AlHF on the Al-terminated (110) surface of Al3Ta by rev-vdW-DF2 -> shortest Al–Ta bond length between adsorbate and surface 2.68 angstrom, d_min(Al_ads-Al_surf) 2.80 angstrom, shortest F–Al bond length between adsorbate and surface 1.90 angstrom, Al-F bond length of the adsorbed species 1.86 angstrom, Al-H bond length of the adsorbed species 1.59 angstrom